r2SCAN gives the (Al$_{\mathrm{Hf}}$–Ca$_{\mathrm{Hf}}$) defect complex in monoclinic HfO$_{2}$ (space group #14) (charge state -3) a Bader charge of O (one atom 0.9 Å from the defect's centre) of -1.44 e, a Bader charge of O (one atom 2.2 Å from the defect's centre) of -1.38 e, a Bader charge of O (one atom 2.3 Å from the defect's centre) of -1.40 e, a Bader charge of O (one atom 2.5 Å from the defect's centre) of -1.35 e, a Bader charge of Hf (one atom 2.8 Å from the defect's centre) of 2.62 e and a Bader charge of Hf (one atom 3.0 Å from the defect's centre) of 2.64 e.